Simulation summary

At the HSE06 + transition-state theory with a kT/h prefactor level, a C_3≡Si• defect near the interface of SiO<sub>2</sub> on the polar faces of 4H-SiC (0.8 Å into the 4H-SiC from interface 1, the Si face, (0001), of 4H-SiC against SiO2, total charge 0, reaction: Si-H → bare Si + H on a nearby anion) (remark: one path at one site in one model; this method missed its lab check) shows a log10 of the zero-point-corrected forward rate per second (at 125 °C) of -24.4 and a log10 of the zero-point-corrected forward rate per second (at 400 °C) of -8.9.